Simulation summary

Formula	Space group	Case	Functional	Remark	⁹¹Zr anisotropic hyperfine coupling constant b (A∥ = a + 2b) [MHz]
monoclinic zirconia	P2$_{1}$/c, no. 14	complex of H at an interstitial site and H at an interstitial site, charge +1, spin 1/2, about C1 symmetry, nucleus: Zr with 7 O at 2.07 to 2.27 Å, 3.25 Å from the atom with the most spin	DD-PBE0 on HSE06 geometries	hardly checked against measurements for such a metal; this charge is never the stable one; the orbital term is left out, and may be large; the isotropic part lacks core polarization	-5.76
HfZrO4	Pc	vacancy of O, polar orthorhombic phase, Hf and Zr in alternate (001) planes, charge -1, spin 1/2, on the O site with 2 Hf and 2 Zr at a mean 2.19 Å, about C1 symmetry, nucleus: Zr with 6 O at 2.10 to 2.26 Å, 3.33 Å from the atom with the most spin	r2SCAN on HSE06 geometries	hardly checked against measurements for such a metal; the orbital term is left out, and may be large; the isotropic part lacks core polarization; in a test radical the isotropic part was over 25% off the all-electron value	-6.22